BiSbTe3, nanosheet, in-plane strain: +1.6%, biaxial
functional: DFT (PBE)
computed band gap: 0.7 eV

Sc5InN6 [Cmmm]
functional: PET-OMAD-S (machine-learned potential)
volume: 11 Å³ per atom

Ta3NbC4 [C2/m]
functional: DFT (r2SCAN)
volume: 11 Å³ per atom

Mg3H4Se5 [P-3m1], at 4 GPa
functional: hybrid DFT (HSE06)
computed smallest direct gap: 3.306 eV

YSc2In2N5 [R-3m]
functional: WC
mean electron effective mass: 0.57 electron masses

SnMoO5 [Pmn21]
functional: DFT (PBEsol)
hole mass (harmonic mean over directions): 2.915 m_e

B2PN [P-4m2, tetragonal]
functional: DFT (PBE)
hole mass (harmonic mean over directions): 0.279 m_e
shear modulus (Hill average): 209.4 GPa
Young's modulus (Hill average): 477.1 GPa
elastic constant C11: 496.5 GPa
elastic constant C12: 36.23 GPa

Ge2Ga2Se5 [P-3m1, trigonal]
functional: DFT (LDA)
volume: 21 Å³ per atom

In4Te2SeS [P3m1, trigonal], biaxially strained by -3% in the (0001) plane
functional: PBE+D3(BJ)
energy relative to the unstrained cell: 12.28 meV/atom
mean in-plane stress, positive in tension: -2.209 GPa

Ir3Mn3La2Ge4 [P2/m, monoclinic]
functional: MACE-MPA-0 (machine-learned potential)
volume: 18 Å³ per atom

InNaCl4 [R-3m, rhombohedral], pressurized to 4.5 GPa
functional: HSE06@PBE
computed smallest direct gap: 4.008 eV

GaInPAs [R3m, rhombohedral]
functional: DFT (PBEsol)
lattice constant a: 4.069 Å
lattice constant c: 20.12 Å
density: 5.013 g/cm³
mean distance to the nearest neighbour: 2.469 Å
shortest distance from In to its first shell of neighbours: 2.543 Å
longest distance from In to its first shell of neighbours: 2.564 Å

NiFeSi2 [P21, monoclinic], ε_biax = -4.5% in the (001) plane, all other strains zero
functional: DFT (PBE)
energy relative to the unstrained cell: 80.41 meV/atom
mean in-plane stress, positive in tension: -28.78 GPa

SnTiBa2O6 [P4/mmm, tetragonal]
functional: DFT (PBEsol)
formation energy: -2.8 eV per atom

GaIn3As4 [Cm, monoclinic]
functional: PBEsol+D3
remark: doubtful: it includes the strain energy of another functional's geometry
formation energy: -0.2 eV per atom

Hf2TiS3Se3, sheet
functional: DFT (PBE)
ionization potential: 5.6 eV

CsRbH2 [P4/mmm]
functional: DFT (r2SCAN)
remark: without LO-TO splitting
highest zone-center phonon frequency: 737 cm⁻¹

Zn2Cd2MgTe5 [R3m, rhombohedral]
functional: PBE+D3(BJ)
computed band gap: 0.8 eV

CdSnO3 [C2/m]
functional: DFT (PBEsol)
mean distance from the Cd site to its 4 nearest neighbours: 2.205 Å

Zn2CdMgO4 [P3m1, trigonal], biaxially strained by -1.5% in the (0001) plane
functional: HSE06@PBE
computed band gap: 1.9 eV

SnGeSi12 [R3m]
functional: DFT (PBEsol)
lattice constant a: 3.902 Å
lattice constant c: 67.19 Å
density: 2.971 g/cm³
mean distance to the nearest neighbour: 2.368 Å
shortest distance from Sn to its first shell of neighbours: 2.500 Å
longest distance from Sn to its first shell of neighbours: 2.584 Å

PtNi3Ge2Si2 [Pm]
functional: DFT (PBE)
shortest distance from Ni to its first shell of neighbours: 2.323 Å
longest distance from Ni to its first shell of neighbours: 2.988 Å

MoSeTe [P63mc]
functional: PBE+D3(BJ)
remark: without LO-TO splitting
highest zone-center phonon frequency: 322 cm⁻¹

wurtzite InP
functional: DFT (LDA)
elastic constant C33: 138.3 GPa
elastic constant C44: 27.58 GPa
Poisson's ratio (Hill average): 0.296
Vickers hardness (empirical estimate): 5.048 GPa
longitudinal speed of sound in a polycrystal: 4.869 km/s
transverse speed of sound in a polycrystal: 2.622 km/s
lab value: InP (F-43m): longitudinal speed of sound = 5.13 km/s, transverse speed of sound = 3.1 km/s; InP (cubic, F-43m): Knoop hardness = 430 kgf/mm², or 4.22 GPa; InP (zincblende, F-43m): Poisson's ratio = 0.369 (300 K, stress and strain within {111} plane; derived from measured elastic constants, ultrasonic wave velocity)

FeAs2P2 [C2/c]
functional: DFT (PBE)
largest spin moment on one atom: 0.000 μB

ZnMgO2 [Cm, monoclinic], pressurized to 3 GPa
functional: mBJ
mean electron effective mass: 0.40 electron masses

BiIn [P4/nmm, tetragonal]
functional: PBE+D3(BJ)
density of states within about 0.2 eV of the Fermi level: 0.294 states/eV per atom

Cu2AgNi [R-3m, rhombohedral]
functional: PET-OMat-S (machine-learned potential)
elastic constant C44: 39.29 GPa
Poisson's ratio (Hill average): 0.345
longitudinal speed of sound in a polycrystal: 4.629 km/s
transverse speed of sound in a polycrystal: 2.252 km/s
elastic Debye temperature: 319.4 K

Hg7SeSTe5 [Cm]
functional: HSEsol
remark: doubtful: the step to a band edge, which was taken from another method's bands, may not hold here
computed band gap: 0.0 eV

Ti3HfSi2Ge2 [Pm, monoclinic], pressurized to 6 GPa
functional: DFT (PBE)
density of states within about 0.2 eV of the Fermi level: 0.269 states/eV per atom

KIn2Cl3 [Immm]
functional: DFT (PBE)
remark: doubtful
hole mass (harmonic mean over directions): 0.621 m_e

Be2SbI [P3m1]
functional: GW (G0W0 from PBE)
computed smallest direct gap: 1.165 eV